Calculated properties

compound & space group & case & functional & remark & change in rigid work of separation per Nb atom relative to the pure crystal [eV] & maximum traction under rigid separation (estimated at the r2SCAN peak-traction opening) [GPa] & relative change in peak traction compared with the pure crystal, estimated at the r2SCAN peak opening [%] \\
\hline
cubic TiN & Fm$\bar{3}$m, cubic & brittle cleavage along a (100) sheet of Nb solutes occupying Ti lattice sites, Nb sheet, 2.79 per nm² or 1 per 4 primitive cells of the plane, charge-balanced cell, separation between atomic planes 2.12 Å apart, outermost atoms Ti and N on either side & r²SCAN+rVV10 on r²SCAN geometries & not checked against measurements & 0.01 & 34.4 & 1.4 \\